Simulation summary

Q: What does HSE06 hybrid DFT give for Ni at the Sn position in stannite Cu<sub>2</sub>CdSnS<sub>4</sub> in I-42m, no. 121?
A: The (2-/-) CTL above the VBM is 0.74 eV and the (2-/-) CTL below the CBM is 0.46 eV.